Simulation summary

1. PdTe2O5 (100) surface (C2/c, no. 15), outermost layer Te, subsurface 2 O: r²SCAN+rVV10 energy of occupied surface states above the valence band maximum 0.14 eV, average surface stress (fxx + fyy)/2 (positive in tension) 0.1 N/m
2. TiNb3O6 (R-3), (10-11) surface, ending in O over O and Nb, from the bulk band edges: r²SCAN+U electron affinity (EA) 3.87 eV